At the r2SCAN+rVV10 level, Tl₃Sc₂USe₆ [C2/m] shows a sizes of spin moments (with spin-orbit coupling, U) of 2.37 μB.
According to r2SCAN+rVV10, LiCrP2Se6 [C2] has a volume of 22.7 Å³ per atom.